Computed values

H:Si₀.₅Ge₀.₅(100)-2×1 with both atoms of every dimer singly H-terminated, those unreacted Ge-H bonds that were held in place (2 per cell) around the step Si-H* + Hf(NMe2)4 → Si-Hf(NMe2)3* + HNMe2, cell covering 1.2 square nanometres | finite-field PBEsol (remark: not checked against measurements; one random arrangement of the alloy; the product may have lower forms; each bond is taken as a local mode) | summed infrared intensity of their stretches (after the step, field normal to the surface): 37 km/mol
wurtzite beryllia, F–B complex (F_O–B_Be), charge state -2 | r2SCAN | Bader charge of Be (one atom 1.4 Å from the defect's centre): 1.68 e | Bader charge of Be (one atom 1.5 Å from the defect's centre): 1.72 e | Bader charge of Be (one atom 2.2 Å from the defect's centre): 1.72 e | Bader charge of Be (one atom 2.3 Å from the defect's centre): 1.67 e | Bader charge of Be (one atom 2.5 Å from the defect's centre): 1.72 e | Bader charge of O (one atom 2.5 Å from the defect's centre): -1.72 e
Ru(acac)3 adsorbed on Ru(10-15) precovered with 1.2 acac per nm², 1.69 nm² cell, acac: acetylacetonate | rev-vdW-DF2 | shortest bond from adsorbate Ru to surface Ru: 2.60 Å | shortest bond from adsorbate O to surface Ru: 1.98 Å | shortest bond from adsorbate C to surface Ru: 2.20 Å | longest C-C bond length within the adsorbate: 1.52 Å | longest Ru-O bond length within the adsorbate: 2.12 Å | longest C-O bond length within the adsorbate: 1.39 Å
cubic ordered Mg₀.₂₅Zn₀.₇₅Se [P-43m], Sb substitutional on Se (Sb_Se), alloy with ordered site occupancies | r²SCAN with HSE06 band edges (remark: a charge may not be stable; the host's gap may be too narrow; this method missed its lab check) | transition level above valence band (+3/+1): 0.23 eV | transition level below conduction band (+3/+1): 2.41 eV